First-principles data

[DFT-PBEsol] CrB (Cmcm), (001) surface, 4.3 Å film: mean NN distance = 1.923 Å, separation of the film's two opposite outermost atomic planes = 2.897 Å, minimum distance between any two atoms = 1.745 Å
[PBE+D3(BJ)] ordered Ta₀.₅Nb₀.₅S₂ (P2/m), sheet, 2 layers: mean NN distance = 2.466 Å, distance between the outermost atomic planes = 8.887 Å, average interlayer spacing = 5.787 Å
[DFT-PBEsol] BaPtSi, (001) film, about 10 Å thick (on the ordered crystal's own axes), with Ge for the outermost Pt: mean NN distance = 2.634 Å, distance between the outermost atomic planes = 8.805 Å, substituent–host nearest-neighbor distance in the film = 2.366 Å
[DFT-r2SCAN] Mo₂Si₆W(001) surface (C222), 19.7 Å film: mean NN distance = 2.521 Å, separation of the film's two opposite outermost atomic planes = 17.65 Å, minimum distance between any two atoms = 2.431 Å
[DFT-r2SCAN] hexagonal Si₂W(0001) surface (P6₂22), 8.8 Å film: mean NN distance = 2.485 Å, separation of the film's two opposite outermost atomic planes = 6.737 Å, minimum distance between any two atoms = 2.427 Å
[DFT-PBEsol] PdSSe(001) surface (P2₁/c), 8.4 Å film: mean NN distance = 2.267 Å, separation of the film's two opposite outermost atomic planes = 6.285 Å, minimum distance between any two atoms = 2.033 Å
[DFT-PBE] BaFe2As2, (101) film, about 8 Å thick, with Bi for the outermost As (remark: doubtful: the cells may be in different spin or electronic states, so their differences needn't come from the stated change): mean NN distance = 2.616 Å, distance between the outermost atomic planes = 6.848 Å, substituent–host nearest-neighbor distance in the film = 2.670 Å
[DFT-r2SCAN] CHf₂Si(100) surface (Imm2), 6.2 Å film: mean NN distance = 2.164 Å, separation of the film's two opposite outermost atomic planes = 5.096 Å, minimum distance between any two atoms = 1.911 Å
[DFT-PBEsol] AlCrMo(110) surface (I4mm), 10.8 Å film (remark: doubtful): mean NN distance = 2.470 Å, separation of the film's two opposite outermost atomic planes = 9.006 Å, minimum distance between any two atoms = 2.365 Å
[DFT-PBEsol] SrCu2Sb2 (P4/nmm), (100) surface, 9.0 Å film: mean NN distance = 2.706 Å, separation of the film's two opposite outermost atomic planes = 7.168 Å, minimum distance between any two atoms = 2.538 Å
[DFT-r2SCAN] In3Ga2As3Sb2 (R3m), (11-20) surface, 4.3 Å film: mean NN distance = 2.545 Å, separation of the film's two opposite outermost atomic planes = 3.250 Å, minimum distance between any two atoms = 2.397 Å
[DFT-PBEsol] Cu3Zn (Pmmm), (110) surface, 6.3 Å film: mean NN distance = 2.525 Å, separation of the film's two opposite outermost atomic planes = 4.527 Å, minimum distance between any two atoms = 2.514 Å
[DFT-PBE] InN₃ScY(110) surface (I4mm), 4.7 Å film: mean NN distance = 2.225 Å, separation of the film's two opposite outermost atomic planes = 2.440 Å, minimum distance between any two atoms = 2.093 Å
[DFT-PBE] Mg₆S₃SeTe₂(101̄0) surface (P31m), 6.4 Å film: mean NN distance = 2.483 Å, separation of the film's two opposite outermost atomic planes = 4.956 Å, minimum distance between any two atoms = 2.380 Å
[DFT-PBEsol] Al₄N₃P(112̄0) surface (P3m1), 4.9 Å film: mean NN distance = 1.896 Å, separation of the film's two opposite outermost atomic planes = 4.434 Å, minimum distance between any two atoms = 1.794 Å
[DFT-PBE] Co2B (I4/mcm), (101) surface, 8.1 Å film: mean NN distance = 2.068 Å, separation of the film's two opposite outermost atomic planes = 6.836 Å, minimum distance between any two atoms = 2.017 Å